Calculated properties

formula & case & theory & remark & result \\
\hline
Pb (single atom) / free-standing pristine 1L 1H-MoTe$_2$ & TS for passing through the sheet & r²SCAN+rVV10 & - & energy cost of deforming the sheet 4.87 eV \\
free-standing h-BN monolayer with one B vacancy, the 3 atoms bordering it swapped for O, plus one Ag adatom & TS for passing through the sheet & r²SCAN+rVV10 & - & energy cost of deforming the sheet 6.37 eV \\
one potassium atom on an unsupported 1T-phase PtSe$_2$ monolayer with one selenium vacancy on the upper side & TS for passing through the sheet & r²SCAN+rVV10 & - & energy cost of deforming the sheet 4.48 eV \\
Li adatom on free-standing 1L 1H-WSe$_2$ with one top-face Se atom exchanged for O & TS for passing through the sheet & r²SCAN+rVV10 & - & energy cost of deforming the sheet 2.75 eV \\
one Zn atom on free-standing pristine monolayer 1T-PtSe2 & at the transition state for passing through & r²SCAN+rVV10 & - & energy cost of deforming the sheet 3.44 eV \\
one copper atom on an unsupported 1T-phase SnS$_2$ monolayer with one sulfur vacancy on the upper side & TS for passing through the sheet & r²SCAN+rVV10 & - & energy cost of deforming the sheet 1.20 eV \\
isolated Sn atom on free-standing monolayer octahedral (1T) PtSe$_2$ with one Pt site vacant & TS for passing through the sheet & r²SCAN+rVV10 & - & energy cost of deforming the sheet 1.96 eV \\
one antimony atom on an unsupported 1T-phase ZrS$_2$ monolayer with one sulfur vacancy on the upper side & TS for passing through the sheet & r²SCAN+rVV10 & - & energy cost of deforming the sheet 4.49 eV \\
Ti (single atom) / free-standing pristine 1L 1H-TaS$_2$ & TS for passing through the sheet & rev-vdW-DF2 & - & energy cost of deforming the sheet 5.33 eV \\
lone Li adatom on a suspended 1H-MoS$_2$ sheet, one layer thick, strained 2% in biaxial tension, with two nearest S vacancies on opposite surfaces & TS for passing through the sheet & r²SCAN+rVV10 & the path crosses beside the opening & energy cost of deforming the sheet 2.14 eV \\
one He atom on free-standing monolayer 1H-MoS2 with two S vacancies, one in each face and as close as they can be & at the saddle point for passage through the sheet & r²SCAN+rVV10 & bonds of the sheet break open & substrate deformation energy 1.43 eV; total magnetization 0.00 Bohr magnetons \\
In (single atom) / free-standing pristine 1L 1H-MoS$_2$ & TS for passing through the sheet & r²SCAN+rVV10 & - & energy cost of deforming the sheet 8.01 eV \\